Calculated properties

- NbTaC2 (No. 51), lead substituting for niobium, sublattice concentration 1/8: PET-MAD-S 1.6 (machine-learned potential) substitutional energy 7.13 eV